First-principles data

amorphous InGaZnO4 (cooled at 3 K/ps), O atom (of a hydroxyl; neighbours Zn at 1.94 Å (which has 5 O), In at 2.41 Å (5 O); H at 0.971 Å; 0.97 Å from the defect) at interstitial H (charge -1; as a hydroxyl; nearest metals Zn at 2.3 Å, Ga at 2.3 Å, In at 2.5 Å, Ga at 2.8 Å and In at 2.8 Å) | HSE06 ΔSCF on r2SCAN geometries (remark: a learned potential made the glass; it may ionize in a larger cell; metals trap two of the electrons, and in HSE06 such forms are almost never as stable as charge +1; without the cell's charged background, about 0.2 eV higher per unit of positive charge) | core-level O 1s binding-energy shift (relative to its element's mean in the defect-free film) 0.30 eV